## the CsCl-type NiAl(110) / 3.4 F atoms per nm² / CsCl-type NiAl(110) junction, listed from the bottom up, close-packed rows parallel
PBEsol + Landauer transport results
remark: the same calculation in r2SCAN missed its lab check on sharp joins of pure metals; an idealized interface
areal resistance: 0.734 fΩ m²
electron reflection coefficient R (mean): 43.1 %
areal Landauer conductance: 0.5871 ×10¹⁵ S/m²

## the (11-20) twin boundary in WC-type MoP
r²SCAN + Landauer transport results
remark: this method missed its lab check on pure metals' clean boundaries
areal resistance: 6.47 fΩ m²
electron reflection coefficient R (mean): 79.6 %
areal Landauer conductance: 0.1229 ×10¹⁵ S/m²

## C40 VSi2(0001) / 4 atomic planes of hcp Ru(0001) / C40 VSi2(0001) junction, layers bottom-up, 1:3:1 surface cells, max. strain 2.2%, close-packed directions parallel
LAK + Landauer transport results
remark: the same calculation in r2SCAN missed its lab check on sharp joins of pure metals; an idealized interface
areal resistance: 4.97 fΩ m²
electron reflection coefficient R (mean): 64.5 %
areal Landauer conductance: 0.1298 ×10¹⁵ S/m²

## the CsCl-type RuAl(110) / about 10 Å of melt-quenched W2C / CsCl-type RuAl(110) junction, mean of 3 small samples, listed from the bottom up, close-packed rows parallel
r²SCAN + Landauer transport results
remark: this method missed its lab check on sharp joins of pure metals; a learned potential made the glass; it has moments that may be an artifact
areal resistance: 3.74 fΩ m²

## Σ13 (320)[001] symmetric tilt grain boundary in rock-salt TiC
PBEsol + Landauer transport results
remark: the same calculation in r2SCAN missed its lab check on pure metals' clean boundaries
areal resistance: 6.63 fΩ m²
electron reflection coefficient R (mean): 67.9 %
areal Landauer conductance: 0.1024 ×10¹⁵ S/m²

## Σ5 (430)/(100)[001] asymmetric tilt grain boundary in rock-salt TiN
PBEsol + Landauer transport results
remark: the same calculation in r2SCAN missed its lab check on pure metals' clean boundaries
areal resistance: 1.69 fΩ m²
mean electron reflection probability for incidence from the (430) grain: 68.5 %
mean electron reflection probability for incidence from the (100) grain: 64.9 %
areal Landauer conductance: 0.3940 ×10¹⁵ S/m²

## the asymmetric 55.9° tilt grain boundary about [110], (-1 1 11)/(-7 7 5) in fcc Cu
PBEsol + Landauer transport results
remark: the same calculation in r2SCAN missed its lab check; a lower structure may exist; a form of nearly equal energy has another resistance; may not be converged
areal resistance: 0.136 fΩ m²
mean electron reflection probability for incidence from the (-1 1 11) grain: 13.4 %
mean electron reflection probability for incidence from the (-7 7 5) grain: 13.0 %
areal Landauer conductance: 0.9717 ×10¹⁵ S/m²

## (43-74) twin boundary of HCP Ru
r²SCAN + Landauer transport results
remark: this method missed its lab check; a lower structure may exist
areal resistance: 0.560 fΩ m²
electron reflection coefficient R (mean): 47.0 %
areal Landauer conductance: 0.8391 ×10¹⁵ S/m²

## (10-13)[1-210] STGB in hcp Os
r²SCAN + Landauer transport results
remark: this method missed its lab check; may not be converged
areal resistance: 0.420 fΩ m²
electron reflection coefficient R (mean): 38.5 %
areal Landauer conductance: 0.9150 ×10¹⁵ S/m²

## fcc Rh(111) / melt-quenched Ta3SiN2 (≈ 10 Å) / fcc Rh(111) trilayer, mean of 3 small samples, listed from the bottom up, close-packed rows parallel, the two leads aligned
r²SCAN + Landauer transport results
remark: this method missed its lab check on sharp joins of pure metals; a learned potential made the glass
areal resistance: 3.60 fΩ m²

## asymmetrical tilt grain boundary Σ3 (11 11 -7)/(-1 -1 17), rotation axis [1-10], in fcc Al
PBEsol + Landauer transport results
remark: the same calculation in r2SCAN missed its lab check; may include another fault beside the boundary; a lower structure may exist
areal resistance: 0.218 fΩ m²
mean electron reflection probability for incidence from the (11 11 -7) grain: 22.9 %
mean electron reflection probability for incidence from the (-1 -1 17) grain: 26.4 %
areal Landauer conductance: 1.131 ×10¹⁵ S/m²

## the fcc Cu(001) / Al-terminated CsCl-type NiAl(001) junction, listed from the bottom up, matched at 5:4 surface cells, strained by up to 0.7%, each crystal's close-packed rows turned from the last one's by 27°
LAK + Landauer transport results
remark: the same calculation in r2SCAN missed its lab check on sharp joins of pure metals; an idealized interface
areal resistance: 0.640 fΩ m²
average probability that an electron coming from the lower Cu is reflected: 43.1 %
mean electron reflection probability, upper NiAl side: 36.8 %
areal Landauer conductance: 0.6240 ×10¹⁵ S/m²

## the hcp Ru(0001) / B20 RhSi(001) junction, listed from the bottom up, matched at 14:4 surface cells, strained by up to 0.5%, each crystal's close-packed rows turned from the last one's by 9°
PBEsol + Landauer transport results
remark: the same calculation in r2SCAN missed its lab check on sharp joins of pure metals; an idealized interface; may not be converged; sensitive to the cell, as the crystal has few channels
areal resistance: 22.3 fΩ m²
average probability that an electron coming from the lower Ru is reflected: 97.9 %
mean electron reflection probability, upper RhSi side: 63.3 %
areal Landauer conductance: 0.03614 ×10¹⁵ S/m²

## CsCl-type RuAl(110)/7.9 Si atoms per nm²/CsCl-type RuAl(110) junction, bottom-to-top order, close-packed directions parallel
PBEsol + Landauer transport results
remark: the same calculation in r2SCAN missed its lab check on sharp joins of pure metals; an idealized interface
areal resistance: 1.64 fΩ m²
electron reflection coefficient R (mean): 69.2 %
areal Landauer conductance: 0.4208 ×10¹⁵ S/m²

## (22-43)[1-100] STGB in hcp Re
r²SCAN + Landauer transport results
remark: this method missed its lab check
areal resistance: 0.995 fΩ m²
electron reflection coefficient R (mean): 54.2 %
areal Landauer conductance: 0.5449 ×10¹⁵ S/m²

## rock-salt TiC(001) / bcc W(110) junction, stack order bottom → top, 5:7 coincidence-lattice match, strained by at most 1.8%, twist angle 9° between consecutive crystals' close-packed rows
r²SCAN + Landauer transport results
remark: this method missed its lab check on sharp joins of pure metals; an idealized interface
areal resistance: 7.64 fΩ m²
mode-averaged reflection probability of electrons injected from the bottom TiC electrode: 66.0 %
1 − T̄ for electrons incident from the upper W (T̄ = mean transmission probability): 87.9 %
areal Landauer conductance: 0.1008 ×10¹⁵ S/m²

## the Σ25 (430)[001] symmetric tilt grain boundary in fluorite NiSi2
r²SCAN + Landauer transport results
remark: this method missed its lab check on pure metals' clean boundaries; the boundary changed form in its last relaxation; may not be converged
areal resistance: 2.81 fΩ m²
electron reflection coefficient R (mean): 60.2 %
areal Landauer conductance: 0.2142 ×10¹⁵ S/m²

## Os2Al3-type Ru2Al3(110)/8 F atoms per nm²/Os2Al3-type Ru2Al3(110) junction, bottom-to-top order, close-packed directions parallel
PBEsol + Landauer transport results
remark: the same calculation in r2SCAN missed its lab check on sharp joins of pure metals; an idealized interface; a lower structure may exist
areal resistance: 4.42 fΩ m²
electron reflection coefficient R (mean): 69.7 %
areal Landauer conductance: 0.1576 ×10¹⁵ S/m²

## asymmetric 33.6° grain boundary (-2 -13 5)/(-3 -3 2) (Σ33) in CsCl-type RhAl
LAK + Landauer transport results
remark: the same calculation in r2SCAN missed its lab check on pure metals' clean boundaries; a form of nearly equal energy has another resistance
areal resistance: 3.96 fΩ m²
mean electron reflection probability for incidence from the (-2 -13 5) grain: 63.0 %
mean electron reflection probability for incidence from the (-3 -3 2) grain: 61.7 %
areal Landauer conductance: 0.1574 ×10¹⁵ S/m²

## asymmetric (-1 -3 5)/(-2 0 1) GB (θ = 64°) in NiSi with the MnP structure
PBEsol + Landauer transport results
remark: the same calculation in r2SCAN missed its lab check on pure metals' clean boundaries
areal resistance: 2.23 fΩ m²
mean electron reflection probability for incidence from the (-1 -3 5) grain: 54.6 %
mean electron reflection probability for incidence from the (-2 0 1) grain: 60.2 %
areal Landauer conductance: 0.2571 ×10¹⁵ S/m²

## D022 Al3Ti(112) / 7 atomic planes of Ta-terminated rock-salt TaN(111) / D022 Al3Ti(112) junction, written from the bottom layer up, lattice-matched with 3:10:3 surface cells, strains up to 1.5%, close-packed rows misoriented by 28° at the lower interface and 28° at the upper, upper lead in the same crystal orientation as the lower
LAK + Landauer transport results
remark: the same calculation in r2SCAN missed its lab check on sharp joins of pure metals; an idealized interface
areal resistance: 3.07 fΩ m²
electron reflection coefficient R (mean): 61.2 %
areal Landauer conductance: 0.1992 ×10¹⁵ S/m²

## heterophase boundary joining fcc Cu(111) to I4/mmm-structured Pt2Si(112), stack order bottom → top, 16:4 coincidence-lattice match, strained by at most 2.4%, twist angle 10° between consecutive crystals' close-packed rows
r²SCAN + Landauer transport results
remark: this method missed its lab check on sharp joins of pure metals; an idealized interface
areal resistance: 1.02 fΩ m²
average probability that an electron coming from the lower Cu is reflected: 57.4 %
mean electron reflection probability, upper Pt2Si side: 39.0 %
areal Landauer conductance: 0.4748 ×10¹⁵ S/m²

## (10-14)[1-210] STGB in hcp Hf
r²SCAN + Landauer transport results
remark: this method missed its lab check
areal resistance: 2.64 fΩ m²
electron reflection coefficient R (mean): 60.1 %
areal Landauer conductance: 0.2281 ×10¹⁵ S/m²

## bcc Mo(110) / MnP-type PtSi(010) junction, stack order bottom → top, 14:3 coincidence-lattice match, strained by at most 2.1%, twist angle 6° between consecutive crystals' close-packed rows
PBEsol + Landauer transport results
remark: the same calculation in r2SCAN missed its lab check on sharp joins of pure metals; an idealized interface
areal resistance: 2.35 fΩ m²
average probability that an electron coming from the lower Mo is reflected: 78.5 %
mean electron reflection probability, upper PtSi side: 40.5 %
areal Landauer conductance: 0.2534 ×10¹⁵ S/m²

## bcc Mo(110) / Os2Al3-type Os2Al3(110) junction, stack order bottom → top, 13:3 coincidence-lattice match, strained by at most 1.9%, twist angle 2° between consecutive crystals' close-packed rows
PBEsol + Landauer transport results
remark: the same calculation in r2SCAN missed its lab check on sharp joins of pure metals; an idealized interface
areal resistance: 2.57 fΩ m²
average probability that an electron coming from the lower Mo is reflected: 78.2 %
mean electron reflection probability, upper Os2Al3 side: 54.3 %
areal Landauer conductance: 0.2582 ×10¹⁵ S/m²

## heterophase boundary joining fcc Cu(111) to C40-structured NbSi2(0001), stack order bottom → top, 4:1 coincidence-lattice match, strained by at most 2.7%, twist angle 28° between consecutive crystals' close-packed rows
PBEsol + Landauer transport results
remark: the same calculation in r2SCAN missed its lab check on sharp joins of pure metals; an idealized interface
areal resistance: 4.73 fΩ m²
average probability that an electron coming from the lower Cu is reflected: 86.5 %
mean electron reflection probability, upper NbSi2 side: 56.5 %
areal Landauer conductance: 0.1512 ×10¹⁵ S/m²

## asymmetric 44.4° grain boundary (1 -11 5)/(-1 -1 1) (Σ21) in CsCl-type IrAl
PBEsol + Landauer transport results
remark: the same calculation in r2SCAN missed its lab check on pure metals' clean boundaries; a form of nearly equal energy has another resistance; may not be converged
areal resistance: 6.16 fΩ m²
electron reflection coefficient R (mean): 66.8 %
areal Landauer conductance: 0.1084 ×10¹⁵ S/m²

## Σ55 (9-52)[11-2] symmetric tilt grain boundary in fcc Ir
PBEsol + spin-orbit coupling + Landauer transport results
remark: the same calculation in r2SCAN missed its lab check
areal resistance: 0.638 fΩ m²
electron reflection coefficient R (mean): 55.3 %
areal Landauer conductance: 0.8663 ×10¹⁵ S/m²

## bcc Mo(001) / Al-terminated θ-CuAl2(001) junction, stack order bottom → top, 4:1 coincidence-lattice match, strained by at most 2.5%, twist angle 45° between consecutive crystals' close-packed rows
PBEsol + Landauer transport results
remark: the same calculation in r2SCAN missed its lab check on sharp joins of pure metals; an idealized interface
areal resistance: 4.33 fΩ m²
average probability that an electron coming from the lower Mo is reflected: 85.5 %
mean electron reflection probability, upper CuAl2 side: 82.3 %
areal Landauer conductance: 0.1936 ×10¹⁵ S/m²

## Σ25 (534)[11-2] symmetric tilt grain boundary in bcc Nb
LAK + Landauer transport results
remark: the same calculation in r2SCAN missed its lab check; may depend on the cell's size; the boundary changed form in its last relaxation
areal resistance: 0.620 fΩ m²
electron reflection coefficient R (mean): 53.4 %
areal Landauer conductance: 0.8616 ×10¹⁵ S/m²

## Si-terminated fluorite CoSi2(111)/N/Si-terminated fluorite CoSi2(111) junction with 8.2 N atoms/nm², listed from the bottom up, close-packed rows parallel, the two leads twinned
LAK + Landauer transport results
remark: the same calculation in r2SCAN missed its lab check on sharp joins of pure metals; an idealized interface; may not be converged; a lower structure may exist
areal resistance: 7.56 fΩ m²
electron reflection coefficient R (mean): 86.1 %
areal Landauer conductance: 0.1139 ×10¹⁵ S/m²

## C11b WSi2 (323) twin boundary
PBEsol + Landauer transport results
remark: the same calculation in r2SCAN missed its lab check on pure metals' clean boundaries; sensitive to the cell, as the crystal has few channels
areal resistance: 14.1 fΩ m²
electron reflection coefficient R (mean): 68.0 %
areal Landauer conductance: 0.04825 ×10¹⁵ S/m²